Computed values

Task: estimate the DFT-HSE06 result for tetragonal Na2InAlTe4 (I-42m, no. 121).
Answer: net moment 0.00 μB/atom

Q: What does r2SCAN+rVV10 give for orthorhombic Ho3TlS (Pnma, no. 62) (remark: 4f moments left out; the magnetic order is undecided)?
A: The net moment is 0.15 μB/atom.

Q: What does DFT-r2SCAN give for AuCu3-type YIn3 (Pm-3m)?
A: The net moment is 0.00 μB/atom.

Q: What does r2SCAN+rVV10 give for Mn2V3O8 (C2/m)?
A: The net moment is 0.00 μB/atom.

Q: What does DFT-r2SCAN give for rocksalt barium oxide (Fm-3m, no. 225)?
A: The net moment is 0.00 μB/atom.

Task: estimate the r2SCAN+rVV10 result for monoclinic In2ZrSe3 (P21/m, no. 11).
Answer: net moment 0.00 μB/atom

Q: What does DFT-r2SCAN give for BaMg5Al2 (Immm)?
A: The net moment is 0.00 μB/atom.

Task: estimate the DFT-HSE06 result for triclinic BaSm5Al3Si9ON20 (P1, no. 1) (remark: 4f moments left out).
Answer: net moment 0.00 μB/atom

Q: What does DFT-HSE06 give for AgClF (P21/c)?
A: The net moment is 0.00 μB/atom.

Task: estimate the r2SCANh result for tetragonal Ba3Lu2O6 (I4/mmm, no. 139).
Answer: net moment 0.00 μB/atom

Q: What does DFT-r2SCAN give for orthorhombic Sc3PtSi3 (Pnma, no. 62)?
A: The net moment is 0.00 μB/atom.

Task: estimate the r2SCAN+U result for LiV4O5F7 (P1) (remark: the magnetic order is undecided).
Answer: net moment 0.24 μB/atom

Task: estimate the DFT-r2SCAN result for cubic Fe3Ag (Pm-3m, no. 221).
Answer: net moment 2.16 μB/atom

Q: What does DFT-r2SCAN give for orthorhombic MnScGaS4 (Pnma, no. 62)?
A: The net moment is 0.00 μB/atom.

Q: What does DFT-PBEsol give for tetragonal Ag2Pd14Te9 (I4/m, no. 87)?
A: The net moment is 0.00 μB/atom.

Q: What does DFT-r2SCAN give for spinel hafnium(IV) nitride?
A: The net moment is 0.00 μB/atom.

Task: estimate the DFT-HSE06 result for monoclinic Ba2PbO3 (P21/c, no. 14).
Answer: net moment 0.00 μB/atom

Q: What does r2SCAN+rVV10 give for monoclinic Bi2Te3 (bismuth telluride) (C2/m, no. 12)?
A: The net moment is 0.00 μB/atom.

Task: estimate the DFT-r2SCAN result for tetragonal Tc5Si3 (I4/mcm, no. 140).
Answer: net moment 0.00 μB/atom

Q: What does DFT-r2SCAN give for Er2NiGe (P21/m) (remark: 4f moments left out)?
A: The net moment is 0.00 μB/atom.

Q: What does r2SCANh give for orthorhombic K3B5O8(OH)2 (Fdd2, no. 43)?
A: The net moment is 0.00 μB/atom.

Task: estimate the r2SCAN+rVV10 result for LiNdTi2O6 (Pmc21) (remark: 4f moments left out).
Answer: net moment 0.00 μB/atom

Q: What does DFT-r2SCAN give for orthorhombic Sr3Pd3Cd (Cmcm, no. 63)?
A: The net moment is 0.00 μB/atom.

Q: What does DFT-r2SCAN give for rhombohedral Zr2PtAl3 (R-3m, no. 166)?
A: The net moment is 0.00 μB/atom.